Computed values

At the r2SCAN+rVV10 level, one chromium atom on an unsupported 1T-phase HfS2 monolayer with one sulfur vacancy on the upper side (adsorption site on approach from below) shows a Bader charge of Cr of 0.34 e, a Hirshfeld moment of Cr of 4.36 μB, a net spin moment of 4 μB, a shortest Cr-S distance of 2.53 Å and a shortest Cr-Hf distance of 2.91 Å. According to ωB97M(2)//PBE0-D3(BJ), the gas-phase reaction TaI5 + SiH4 → TaHI4 + SiH3I (remark: not checked against measurements) has an activation enthalpy at 298 K (one step, from separated reactants) of 67.8 kJ/mol. According to scalar-relativistic CCSD(T), a two-atom system of uncharged Pd and Lu in free space (lowest-energy electronic solution found, vs. two non-interacting atoms) (remark: not checked against measurements) has an interaction energy (1.4 Å apart) of 29.87 eV, an interaction energy (1.5 Å apart) of 17.13 eV, an interaction energy (1.6 Å apart) of 9.056 eV, an interaction energy (1.8 Å apart) of 0.823 eV, an interaction energy (2 Å apart) of -2.261 eV and an interaction energy (2.2 Å apart) of -3.227 eV. At the PBEsol ΔSCF on r2SCAN+rVV10 geometries level, an N atom (in C6H18N3Si; bonded to 2 C and Si; N-C 1.44 to 1.45 Å, N-Si 1.74 Å) of reacted SiH(NMe2)3 (split into C6H18N3Si (on Ru) and H (on Ru)) on bare RuAl(110) (coverage 1.00 per nm²) (remark: not checked against measurements; other products may be lower) shows a core-level N 1s binding-energy shift (relative to N bonded to 2 C and Si in gaseous SiH(NMe2)3, after adding the adsorbate-free surface's work function) of -0.80 eV.